Calculations on the aqueous cleavage of the Si-N bond of Si(NHSiH3)2(OH)-NHSiH3 (a cluster model of silicon nitride) by H3PO4 with H3O⁺ (3 further explicit waters, etchant at 1 mol/L, its parts already together, associative path) with B3LYP-D4/C-PCM (remark: this method missed its lab check; ωB97M-V's Si-N barriers are far below those from measured etch rates) yield an increase in Gibbs energy at 25 °C across the pair of points setting the barrier in ωB97M-V of 38.8 kJ mol⁻¹.
With r2SCAN, we obtain for a peroxide defect formed by hole self-trapping (charge state +2) in a-InGaZnO$_4$ (cooling rate 3 K/ps) (remark: a learned potential made the glass; not checked against measurements, and a related check on crystals missed) an inter-site SD of the +2/0 charge transition level (CTL) for sites at the top of the VB of 0.16 eV and an inter-site SD of the +2/0 charge transition level (CTL) with respect to E$_{VBM}$, for sites at the top of the VB of 0.11 eV.
Calculations on a surface Co atom (bonded to H and 9 Co, and to C of the adsorbate; 0.1 Å above the adsorbate-free surface's top heavy atom) beside reacted RuCp2 (split into C10H9Ru (on Co) and H (on Co)) on bare Co(0001) slab (coverage 1.19 per nm²) with r2SCAN+rVV10 (remark: other products may be lower) yield a cobalt–hydrogen bond length of 1.78 Å, a smallest bonded Co–Co distance of 2.45 Å, a longest Co-Co bond distance of 2.50 Å and a surface–adsorbate Co–C bond length of 2.22 Å.
With RPBE//rev-vdW-DF2, we obtain for SiFCH₃(ads) → SiCH₃(ads) + F(ads) on Si-terminated PtSi(011) (axes b < a < c) an activation energy from the adsorbed reactant of 0.77 eV.
Calculations on electron-impact ion-pair formation of Sn⁺ and F⁻ from gas-phase SnF with PBE0-D3(BJ)//ωB97X-D3(BJ) (remark: not checked against measurements) yield a reaction threshold energy from thermochemistry at 0 K of 8.75 eV.
Calculations on a Zn atom (bonded to 5 O at 1.97 to 2.09 Å) in a-InGaZnO (In:Ga:Zn = 2:1:1) (defect-free, quenched sample 4) with r2SCAN with semicore states (remark: such values missed their lab check; a learned potential made the glass) yield a ⁶⁷Zn quadrupolar coupling constant C_Q of 21.9 MHz.
Calculations on an O atom (bonded to 1 Zn at 1.92 Å and 2 In at 2.06 to 2.10 Å; 3.2 Å from the defect's centre; 4.6 Å into the amorphous InGaZnO4 from the interface) at an O vacancy (charge 0; 5.2 Å into the amorphous InGaZnO4 from the interface) in a stack of amorphous HfO2 on amorphous InGaZnO4 with HSE06 ΔSCF (remark: atoms' shifts narrowly missed their lab check; one small model of the interface) yield an O 1s binding energy shift relative to the average inside the defect-free amorphous InGaZnO$_4$ of -1.09 eV.
Calculations on a t-ZrO$_2$ (110) slab in vacuum (P42/nmc, 6 cation layers) (indexed on a 3.6 × 3.6 × 5.2 Å cell, at -3% biaxial strain, bare) with r2SCAN+rVV10 (remark: not checked against measurements; it may have no barrier to the lower form; only metastable) yield a separation of cation layers 1 and 2 (layer 1 outermost, mean of the two faces) of 2.649 Å, a separation of cation layers 2 and 3 (layer 1 outermost, mean of the two faces) of 2.601 Å and a separation of cation layers 3 and 4 (layer 1 outermost, mean of the two faces) of 2.588 Å.
With TASK on r2SCAN+rVV10 geometries, we obtain for a w-Al$_{0.67}$Sc$_{0.33}$N(0001) capacitor (Pt(111) electrodes, shorted, V = 0) (8 cation planes thick, ordered alloy with zigzag chains of the rarer cation, fcc Pt strained to fit the film, abrupt single-domain model, with Al in place of all the outermost cations at its top interface, polarized toward the top interface) (remark: not checked against measurements) an out-of-plane internal field E$_{int}$ in the film (positive if parallel to the polarization) of 1.1 MV/cm.
With PBEsol ΔSCF on r2SCAN+rVV10 geometries, we obtain for a C atom (in CH3; bonded to 3 H, and to Al of the surface) of reacted GaMe3 (split into C2H6Ga (on Al) and CH3 (on Al)) on bare Al(111) (coverage 0.91 per nm²) (remark: not checked against measurements; other products may be lower) a chemical shift ΔE$_b$ of the C 1s core level, vacuum-referenced by adding the adsorbate-free surface's work function, relative to C bound to 3 H and Ga in an isolated Ga(CH3)3 molecule of -2.38 eV.
With r2SCAN ΔSCF on r2SCAN+rVV10 geometries, we obtain for a surface Mo atom (bonded to 10 Mo, and to Ru of the adsorbate; level with the adsorbate-free surface's top heavy atom; one of 2 alike) beside intact adsorbed Ru(EtCp)2 on bare Mo(110) slab (coverage 0.89 per nm²) (remark: its lab check passed, but had no case like this; partly dissociated, with a bond stretched by over 18%) an E$_B$(Mo 3d5/2) (E$_F$ = 0, calibrated to one experimental line) of 227.65 eV, a binding energy offset of the molybdenum 3d5/2 photoemission peak from the substrate's own peak of -0.24 eV, an initial-state contribution to the substrate-referenced molybdenum 3d5/2 binding-energy shift of -0.12 eV and a final-state component of the Mo 3d5/2 CLS (referenced to the substrate line) of -0.12 eV.
Calculations on the gas-phase reaction Ir(C2H4)2Cp → Ir(C2H4)Cp + C2H4 with r2SCAN-D4//PBE0-D3(BJ) (remark: not checked against measurements) yield a ΔH$_{rxn}$ at 298 K of 209.8 kJ mol⁻¹.
With transition-state theory on rev-vdW-DF2//r2SCAN+rVV10, we obtain for the reaction H* + H* → H2(g) (recombinative desorption; both atoms leave one Ge atom) with both atoms from the first of two neighbouring top atoms that aren't dimerised (GeH-H and SnH-H) on H-covered Ge(001)-2×1 (2.56 nm² cell) (remark: r2SCAN+rVV10 missed its lab check on barriers) a lg(k/s⁻¹) at 300 °C of 1.2, a lg(k/s⁻¹) at 400 °C of 3.1 and a lg(k/s⁻¹) at 500 °C of 4.5.
With optB88-vdW//r2SCAN+rVV10, we obtain for the reaction SiH2I2 → SiH2I* + I* on amorphous Si$_3$N$_4$ surface with 4.3 NH$_2$ nm⁻² and 4.3 NH nm⁻² (1.16 nm² cell) (remark: r2SCAN+rVV10 missed its lab check on barriers; its edge-sharing tetrahedra may be unusually reactive; one patch of a glass that a learned potential made; the adsorbed molecule has a nearly broken bond; the slab has a lower form) a reaction barrier from the adsorbed state of 0.89 eV.
Calculations on Al(CH$_3$)/Ir(111) (1.03 nm² cell) with rev-vdW-DF2 yield a surface work function at 1.0 adsorbates/nm² of 5.30 eV, a mean Bader charge per adsorbate at 1.0 per nm² of 1.37 e, a surface work function at 2.9 adsorbates/nm² of 4.83 eV, a mean Bader charge per adsorbate at 2.9 per nm² of 1.35 e, a surface work function at 3.9 adsorbates/nm² of 4.70 eV and a mean Bader charge per adsorbate at 3.9 per nm² of 1.35 e.
With RPBE//rev-vdW-DF2, we obtain for C$_2$H$_2$* → 2 CH* on C-precovered Rh(111) (4.0 C/nm²) (1.01 nm² cell) (remark: the barrier may be far too high, as the top wasn't joined to the reactant; no saddle, as the path falls straight to the products) an E$_{max}$(proposed path) − E(adsorbed reactant) of 0.69 eV and a maximum energy along the proposed path relative to the separately adsorbed products of 0.95 eV.
With r2SCAN+rVV10 on r2SCAN geometries, we obtain for a surplus Cu atom in BPSG with three B and two P atoms per 14 Si atoms (charge -1, Fermi level at mid-gap, mean over cells' lowest sites) (remark: not checked against measurements; the glass is a bond-switching model) an incorporation energy with respect to bulk Cu of 3.06 eV and a solution energy relative to an isolated Cu atom of -1.08 eV.
Calculations on an In atom (neighbours O at 2.08, 2.08, 2.14, 2.18 and 2.29 Å; nearest metal In at 3.11 Å; 3.27 Å from the defect) at an O vacancy holding one H (charge 0; as H on metal; the missing O was bonded to 4 In; nearest metals In at 1.9 Å, In at 2.0 Å, In at 2.4 Å, In at 3.8 Å and In at 3.8 Å) in amorphous In-Ga mixed oxide with a molar In-to-Ga ratio of 3:1 with HSE06 on r2SCAN geometries (remark: not checked against measurements; a learned potential made the glass; it may ionize in a larger cell; this method's Ga and In couplings were 30 to 70% too small in two measured radicals; the isotropic part lacks core polarization; this form is never the stable one in HSE06) yield an A$_{iso}$(¹¹⁵In) of 171 MHz, a ¹¹⁵In hyperfine coupling tensor principal component (smallest in magnitude) of 167 MHz, a ¹¹⁵In hyperfine coupling tensor principal component (intermediate in magnitude) of 167 MHz and a strongest principal hyperfine coupling to the indium-115 nucleus of 180 MHz.
With r2SCAN+rVV10//rev-vdW-DF2, we obtain for the reaction ring-C6* → chain-C6* on Al-terminated RuAl(100) (chain-C6: a chain of bare carbon atoms, ring-C6: a ring of bare carbon atoms) (remark: not checked against measurements) a ΔE$_r$ (each adsorbed species calculated separately) of -1.59 eV.
With PBE0-D3(BJ)//ωB97X-D3(BJ), we obtain for the reaction IrCl(PF$_3$)(g) → IrCl(g) + PF$_3$(g) (remark: not checked against measurements) a bond dissociation energy (BDE) at 0 K of 2.55 eV.
Calculations on the gas-phase reaction HfCp2Cl2 + B(OH)(OSiH3)2 → Hf(OB(OSiH3)2)CpCl2 + CpH (second reactant: a molecular model of boron's hydroxyl; surface modeled: silica) with r2SCAN-D4//ωB97X-D3(BJ) (remark: not checked against measurements) yield a heat of reaction ΔH at 298 K of -10.9 kJ mol⁻¹.
Calculations on a C atom (in C9H17HfN2; bonded to 3 H and N; one of 4 alike) of the adsorbed product of the step O-H* + HfCp(NMe2)3 → O-Hf(C5H5)(NMe2)2* + HNMe2 on hydroxylated monoclinic HfO2(-111), with 2.3 terminal OH and 2.3 bridging OH per nm² (coverage 0.76 per nm²) with PBEsol ΔSCF on r2SCAN+rVV10 geometries (remark: not checked against measurements; the product may have lower forms) yield a ΔE$_B$(C 1s) relative to C bound to one N and 3 H in gaseous (C5H5)Hf[N(CH3)2]3 of -0.56 eV.
Calculations on the reaction Ta(N(CH3)2)2* → Ta(N(CH3)2)* + N(CH3)2* on N-terminated ε-TaN(10-11) with optB88-vdW//rev-vdW-DF2 (remark: this method puts whole depositions too far uphill) yield a ΔE$_r$ (each adsorbed species calculated separately) of 0.12 eV.
With r2SCAN with a full core hole, we obtain for an O atom (neighbours Zn at 1.91 Å (which has 4 O), Zn at 1.93 Å (3 O), In at 2.19 Å (5 O), In at 2.41 Å (6 O); 3.43 Å from the defect) at an O vacancy (charge +2; the missing O was bonded to 2 In and 1 Zn; nearest metals In at 2.0 Å, In at 2.1 Å, Zn at 2.8 Å, Zn at 3.3 Å and Zn at 3.5 Å) in amorphous In-Zn mixed oxide with a molar In-to-Zn ratio of 1:1 (1 eV broadening, energy scale calibrated to ZnO's measured peak) (remark: not checked against measurements; a learned potential made the glass) a σ$_{peak}$ (O K-edge absorption, 1st of 3 peaks) of 1.15 Mb, a peak absorption cross section at the oxygen K edge (2nd peak out of 3) of 0.62 Mb and a photoabsorption cross-section σ at the 3rd of 3 O K-edge peaks of 0.39 Mb.